DFT results

[LDA] Gd2BaO3 (P-3m1) (remark: not the ground state): net magnetization = 2.27 μ_B/atom
[BEEF-vdW] Mo2TiCN2 (P3m1): net magnetization = 0.07 μ_B/atom
[r2SCAN] Lu6CoRhNi4 (I4/mmm): net magnetization = 0.07 μ_B/atom
[BLYP] CoNaF6 (R-3), on the lattice of NaIrF6: net magnetization = 0.25 μ_B/atom
[LDA] Cr3Al (Fm-3m) (remark: doubtful): net magnetization = 0.67 μ_B/atom
[PBEsol] FeCo2MnN (P4/mmm): net magnetization = 1.35 μ_B/atom
[HSE06] AlCrF6 (R-3): net magnetization = 0.38 μ_B/atom
[AM05] Mn2GaGe (I4mm) (remark: doubtful: the result may owe much to the strain of another method's geometry): net magnetization = 1.38 μ_B/atom
[N12] V2Ni2ZnO8 (Cmce): net magnetization = 0.31 μ_B/atom
[r2SCAN+rVV10] L12 FeNi3 (Pm-3m), -2% uniaxial strain along [110]: net magnetization = 1.32 μ_B/atom [expt.: unstrained Fe0.25Ni0.75 (Pm-3m): saturation moment per atom = 1.22 μB (single crystal, 300 K, atomically ordered, volume magnetization)]
[PBEsol+SOC] FeK2GeTe4 (I-42m), -1% uniaxial strain along [001]: net magnetization = 0.50 μ_B/atom
[PBEsol+SOC] Ni3O8 (R-3) (remark: not the ground state): net magnetization = 0.32 μ_B/atom
[MS1] Dy2CuAu (Fm-3m): net magnetization = 2.40 μ_B/atom
[r2SCAN+rVV10] CuRb2Br3Cl (Amm2), on the lattice of Rb2AgBr3Cl: net magnetization = 0.14 μ_B/atom
[rMS-RPBEl] VSb4 (C2/c): net magnetization = 0.29 μ_B/atom
[r2SCAN] AlGdTe2 (P1): net magnetization = 1.75 μ_B/atom
[r2SCAN+rVV10] SnMnTl2S4 (I-42m): net magnetization = 0.00 μ_B/atom
[HSE06] Cu2NiRh (Pmm2): net magnetization = 0.49 μ_B/atom
[r2SCAN] corundum-type V2O3, -1.2% biaxial strain in the (10-10) plane: net magnetization = 0.80 μ_B/atom
[r2SCANh] CaMgVI6 (P312), -1% biaxial strain in the (0001) plane: net magnetization = 0.33 μ_B/atom
[r2SCANh] FeLiF4 (Cmmm), +1.6% uniaxial strain along [100], other dimensions held: net magnetization = 0.00 μ_B/atom
[PBEsol+U] tetragonal copper nitroprusside (CuFeC5N6O), +2.4% biaxial strain in the (001) plane: net magnetization = 0.07 μ_B/atom
[optB88-vdW] CrWTiC3 (P3m1), on the lattice of TiWTaC3: net magnetization = 0.35 μ_B/atom
[r2SCAN+D3(BJ)-ATM] Ag4RuTi3 (P4/mmm), on the lattice of Ti3RuPd4: net magnetization = 0.07 μ_B/atom
[HSE06] Ni4PtCo (P2/m) (remark: doubtful: it relaxed to a cell whose proportions differ from the given one's by over 8%): net magnetization = 0.98 μ_B/atom
[PBEsol] RuLaBa2O6 (R-3), -2% uniaxial strain along [11-20] (remark: not the ground state): net magnetization = 0.30 μ_B/atom
[PBEsol+SOC] Cd3MnO4 (Pmmm) (remark: not the ground state): net magnetization = 0.61 μ_B/atom
[r2SCAN] τ-AlMn (P4/mmm), +1% uniaxial strain along [100], other dimensions held: net magnetization = 1.36 μ_B/atom
[HISS] ordered Co2Si0.5Ge0.5 (P4/mmm) (remark: doubtful: the cells may be in different spin or electronic states, so their differences needn't come from the stated change): net magnetization = 1.28 μ_B/atom
[r2SCAN+rVV10] D019 Co3W (P6_3/mmc), -3% biaxial strain in the (0001) plane, other dimensions held: net magnetization = 0.36 μ_B/atom
[rMS-RPBEl] half-Heusler CoMnTe, +3% uniaxial strain along [111]: net magnetization = 1.33 μ_B/atom
[PBEsol+SOC] Co4Ti3Fe (Im-3m): net magnetization = 0.72 μ_B/atom